Task: estimate the r2SCAN+rVV10 result for CoIr2S5 (space group C2/c).
Answer: density 7.82 g/cm³, energy above competing phases 104 meV/atom, cohesive energy 4.88 eV/atom and states at Fermi level 0.19 per eV per atom

Task: estimate the r2SCAN result for SrCoMoN₃ (space group Pna2₁, no. 33).
Answer: density 5.66 g/cm³, energy above competing phases 100 meV/atom, cohesive energy 4.99 eV/atom and states at Fermi level 0.12 per eV per atom

Q: What does r2SCAN give for Li₃MnO₄ (space group Pmn2₁, no. 31)?
A: The density is 2.81 g/cm³, the energy above competing phases is 2 meV/atom and the cohesive energy is 4.49 eV/atom.

Task: estimate the r2SCAN result for CaAgSF (space group P4/nmm).
Answer: density 4.83 g/cm³, energy above competing phases 39 meV/atom and cohesive energy 4.41 eV/atom

Q: What does r2SCAN give for LaSc2Ge3 (space group Cm)?
A: The density is 5.64 g/cm³, the energy above competing phases is 87 meV/atom, the cohesive energy is 4.77 eV/atom and the states at Fermi level is 0.47 per eV per atom.

Q: What does r2SCAN+rVV10 give for MgZrSe₃ (space group P2₁/m, no. 11)?
A: The density is 4.96 g/cm³, the energy above competing phases is 15 meV/atom and the cohesive energy is 4.70 eV/atom.

Task: estimate the r2SCAN result for Ta₄Ge (space group I-4, no. 82).
Answer: density 14.99 g/cm³, energy above competing phases 104 meV/atom, cohesive energy 7.30 eV/atom and states at Fermi level 0.69 per eV per atom

Task: estimate the r2SCAN result for BaCuGaP₂ (space group P3m1, no. 156).
Answer: density 5.10 g/cm³, energy above competing phases 96 meV/atom, cohesive energy 3.76 eV/atom and states at Fermi level 0.18 per eV per atom

Q: What does r2SCAN+rVV10 give for Co₃TiS₅ (space group P-3m1, no. 164)?
A: The density is 4.72 g/cm³, the energy above competing phases is 33 meV/atom, the cohesive energy is 4.75 eV/atom and the states at Fermi level is 0.30 per eV per atom.

Q: What does PBEsol give for NiAl₅Si₂P₈ (space group I-4m2, no. 119)?
A: The density is 2.70 g/cm³, the energy above competing phases is 76 meV/atom and the states at Fermi level is 0.37 per eV per atom.

Task: estimate the r2SCAN+rVV10 result for V₃NiSb₅ (space group Pm, no. 6).
Answer: density 7.53 g/cm³, energy above competing phases 44 meV/atom, cohesive energy 3.96 eV/atom and states at Fermi level 0.31 per eV per atom

Task: estimate the r2SCAN+U+rVV10 result for CuFe(CO₃)₂ (space group P2₁, no. 4).
Answer: density 3.96 g/cm³ and energy above competing phases 67 meV/atom

Task: estimate the r2SCAN+U result for LaMo₂O₆ (space group Pc, no. 7).
Answer: density 5.91 g/cm³ and energy above competing phases 113 meV/atom

Q: What does r2SCAN+U give for NiMoO₃ (space group C2, no. 5)?
A: The density is 6.20 g/cm³ and the energy above competing phases is 103 meV/atom.

Q: What does r2SCAN+rVV10 give for MgAuAs (space group Pnma, no. 62)?
A: The density is 8.63 g/cm³, the energy above competing phases is 140 meV/atom, the cohesive energy is 3.23 eV/atom and the states at Fermi level is 0.02 per eV per atom.

Task: estimate the r2SCAN result for LaGaTcO₅ (space group Pbam, no. 55).
Answer: density 6.43 g/cm³, energy above competing phases -42 meV/atom and cohesive energy 5.94 eV/atom

In the lab, Tl2Mn2(SO4)3 (P213) shows a density of 5.006 g/cm³ (langbeinite, X-ray density).
Q: What does r2SCAN+U+rVV10 give for Tl2Mn2(SO4)3 (space group P213)?
A: The density is 5.13 g/cm³ and the energy above competing phases is -20 meV/atom.

Task: estimate the r2SCAN result for ZrTi₂O₂ (space group Cmmm, no. 65).
Answer: density 5.94 g/cm³, energy above competing phases 35 meV/atom, cohesive energy 6.47 eV/atom and states at Fermi level 0.33 per eV per atom

Task: estimate the r2SCAN result for ZrReO4 (space group I41md).
Answer: density 7.84 g/cm³, energy above competing phases 150 meV/atom and cohesive energy 6.64 eV/atom

Task: estimate the r2SCAN+rVV10 result for Hf₂Te₅ (space group P2₁/m, no. 11).
Answer: density 7.75 g/cm³, energy above competing phases 17 meV/atom, cohesive energy 4.53 eV/atom and states at Fermi level 0.05 per eV per atom

Q: What does r2SCAN give for Ti₆N (space group P-31c, no. 163)?
A: The density is 4.65 g/cm³, the energy above competing phases is 11 meV/atom, the cohesive energy is 5.31 eV/atom and the states at Fermi level is 0.74 per eV per atom.

Task: estimate the r2SCAN result for Zr2SiO6 (space group P-1).
Answer: density 5.30 g/cm³ and cohesive energy 7.12 eV/atom

Task: estimate the r2SCAN result for Ca₃ScAlSb₄ (space group Pnma, no. 62).
Answer: density 4.29 g/cm³, energy above competing phases 37 meV/atom and cohesive energy 3.68 eV/atom

Task: estimate the r2SCAN+U result for Sr₃MnO₅ (space group P4/nmm, no. 129).
Answer: density 5.29 g/cm³ and energy above competing phases 5 meV/atom

Task: estimate the r2SCAN result for CaRuSb₂Te₆ (space group P2/m, no. 10).
Answer: density 5.94 g/cm³, energy above competing phases 47 meV/atom and cohesive energy 3.23 eV/atom

Experimentally, YN (Fm-3m) has a cohesive energy of 1197 kJ/mol, or 6.203 eV per atom (heats of formation). Experimentally, YN (cubic, Fm-3m) has a density of 5.87 g/cm³.
Q: What does r2SCAN give for YN (space group P6₃/mmc, no. 194)?
A: The density is 5.88 g/cm³ and the cohesive energy is 6.21 eV/atom.

In experiments on Sc2S3 (Fddd), the density is 2.91 g/cm³ and the cohesive energy is 5.71 eV per atom (heats of formation).
Task: estimate the r2SCAN+rVV10 result for Sc2S3 (space group R-3m) (no spin).
Answer: density 2.90 g/cm³ and cohesive energy 5.67 eV/atom

Q: What does r2SCAN give for SrMn₂Ge (space group Cmcm, no. 63)?
A: The density is 5.10 g/cm³, the energy above competing phases is 83 meV/atom, the cohesive energy is 3.38 eV/atom and the states at Fermi level is 0.42 per eV per atom.

Q: What does r2SCAN give for AlSi6 (space group Pmma)?
A: The density is 2.33 g/cm³, the energy above competing phases is 29 meV/atom, the cohesive energy is 4.49 eV/atom and the states at Fermi level is 0.07 per eV per atom.

Task: estimate the r2SCAN+rVV10 result for AgInO(AsO₄) (space group P-1, no. 2).
Answer: density 6.20 g/cm³, energy above competing phases 39 meV/atom and cohesive energy 4.15 eV/atom

Task: estimate the r2SCAN+rVV10 result for TiMn₃RuP₄ (space group C2/m, no. 12).
Answer: density 5.85 g/cm³, cohesive energy 4.73 eV/atom and states at Fermi level 0.553 per eV per atom

Q: What does r2SCAN give for Sr2TiO3 (space group Immm)?
A: The density is 4.91 g/cm³, the energy above competing phases is 23 meV/atom, the cohesive energy is 5.73 eV/atom and the states at Fermi level is 0.13 per eV per atom.